{"compound": "CHCHCHC* dissociation to CCHCHC* + H* at the (211) surface of rhodium", "method": "rev-vdW-DF2", "remark": "this method missed its lab check", "activation barrier from the adsorbed reactant [eV]": 0.74}
{"compound": "AlH2Cl* dissociation to AlH2* + Cl* at the (110) surface of molybdenum", "method": "RPBE//rev-vdW-DF2", "remark": "this method puts whole depositions too far uphill", "reaction energy (each species adsorbed separately) [eV]": 0.08}
{"compound": "α-quartz silicon(IV) oxide", "system": "H–O complex (H_i–O_i), charge +1, C1 symmetry, local vibrational mode: the highest of 3, mainly a stretch of O-H", "method": "DFT (r2SCAN)", "share of the mode's kinetic energy (on the defect's H)": 0.93, "share of the mode's kinetic energy (on the defect's O)": 0.07, "angle of the motion from the c axis (for the defect's H) [degrees]": 58}
{"compound": "gas-phase dissociation SiF3(OEt)⁺ → SiF3 + OEt⁺ (rearranged)", "method": "ωB97M-V//ωB97X-D3(BJ)", "remark": "not checked against measurements", "dissociation energy at 0 K [eV]": 0.91}
{"compound": "same-plane selenium divacancy in freestanding single-layer GeSe with the puckered structure", "method": "dielectric-dependent range-separated hybrid r2SCAN", "remark": "the same atoms are lower as another defect; such values missed their lab check", "transition level above valence band (+1/0) [eV]": 0.48, "transition level below conduction band (+1/0) [eV]": 2.18, "transition level relative to the vacuum level (+1/0) [eV]": -5.04, "transition level above valence band (0/-1) [eV]": 1.81, "transition level below conduction band (0/-1) [eV]": 0.85, "transition level relative to the vacuum level (0/-1) [eV]": -3.71}
{"compound": "low-density a-InGaZnO4 (ρ = 5.53 g/cm³)", "system": "Ga atom (neighbours O at 1.84, 1.86, 1.88 and 1.88 Å; nearest metal In at 3.06 Å; 2.42 Å from the defect) at an O vacancy holding two H (charge +1; as two H on metals; the missing O was bonded to 2 In, 1 Ga and 1 Zn; nearest metals Ga at 1.7 Å, Zn at 2.0 Å, In at 2.6 Å, In at 2.9 Å and Ga at 3.1 Å)", "method": "LAK on r2SCAN geometries", "remark": "a learned potential made the glass; the structure isn't a minimum in HSE06; the isotropic part lacks core polarization; this form is never the stable one in HSE06", "isotropic ⁶⁹Ga hyperfine coupling [MHz]": -69.6, "principal ⁶⁹Ga hyperfine value (smallest in size) [MHz]": -66.7, "principal ⁶⁹Ga hyperfine value (middle in size) [MHz]": -69.2, "principal ⁶⁹Ga hyperfine value (largest in size) [MHz]": -73.0}
{"compound": "Cu(100)-supported Ag6 cluster", "system": "no chemical reaction with the support", "method": "RPBE", "remark": "the same calculation in r2SCAN+rVV10 missed its lab check; a larger cell may hold a lower, longer shape", "energy of the heaped or upright form less the flat-lying form [eV]": 0.47}
{"compound": "β-Si3N4(0001) surface bearing 6.0 OH and 6.0 NH per square nanometer", "system": "ordered monolayer of the silanetriol C18H40O3Si (O-H* + R-Si(OH)3 → O-Si(OH)2R* + H2O, R = octadecyl), 2 molecules per square nanometre, with 1 in the computational cell", "method": "rev-vdW-DF2", "remark": "the silanes aren't cross-linked", "number of gauche bonds in the tails [per cell]": 0, "mean number of bonds to the surface [per molecule]": 1, "bond length from the molecule's Si to the surface's O [Å]": 1.65}